| Formula | Symmetry | System | Theory | D(E) averaged from about 0.4 eV below to about 0.4 eV above EF [states/eV per atom] |
|---|---|---|---|---|
| V15Ta | Cmmm | - | DFT-PBEsol | 1.598 |
| Ti2Ir | Fd-3m | at the lattice parameters of Ti2Co | DFT-PBEsol | 1.148 |
| HfVSe3Te | Pm | no spin | DFT (LDA) | 0.707 |
| La2CoGa8 | P4/mmm | - | DFT (LDA) | 0.423 |